Calculated properties

r2SCAN+U run on V4O3F9 (P1) finished: average V Bader charge = 2.28 e, average O Bader charge = -0.90 e, average F Bader charge = -0.71 e
r²SCAN run on RhPtF6 (P-1) finished: average Pt Bader charge = 1.70 e, average Rh Bader charge = 1.72 e, average F Bader charge = -0.57 e
r²SCAN run on Ga2GeO4 (Ama2) finished: average Ga Bader charge = 1.95 e, average Ge Bader charge = 1.36 e, average O Bader charge = -1.32 e
r²SCAN run on Mn2Ru3Al (Cmmm) finished: average Mn Bader charge = 0.71 e, average Ru Bader charge = -1.14 e, average Al Bader charge = 2.00 e
r²SCAN run on Mg6PtAu (R-3m) finished: average Mg Bader charge = 1.47 e, average Pt Bader charge = -4.78 e, average Au Bader charge = -4.05 e
r²SCAN run on NiCoV (Cmcm) finished: average V Bader charge = 1.05 e, average Co Bader charge = -0.59 e, average Ni Bader charge = -0.46 e
r²SCAN run on IrRhMoNb (Pmmm) finished: average Nb Bader charge = 1.28 e, average Mo Bader charge = 0.60 e, average Rh Bader charge = -0.72 e, average Ir Bader charge = -1.16 e
r²SCAN run on Ga6Cu6Ca (Immm) finished: average Ca Bader charge = 1.32 e, average Cu Bader charge = -0.23 e, average Ga Bader charge = 0.01 e
r²SCAN run on K2SrIn7 (Cmcm) finished: average K Bader charge = 0.73 e, average Sr Bader charge = 1.36 e, average In Bader charge = -0.40 e
r²SCAN run on BaZn2GaAl (I-4m2) finished: average Ba Bader charge = 1.19 e, average Zn Bader charge = -0.65 e, average Ga Bader charge = -0.36 e, average Al Bader charge = 0.46 e
r2SCAN+rVV10 run on CaSnH12P6O12 (R-3) finished: average Ca Bader charge = 1.69 e, average Sn Bader charge = 2.69 e, average H Bader charge = -0.56 e, average P Bader charge = 3.43 e, average O Bader charge = -1.52 e
r²SCAN run on Rh3Ca2P3 (Pmmn) finished: average Ca Bader charge = 1.41 e, average Rh Bader charge = -0.43 e, average P Bader charge = -0.51 e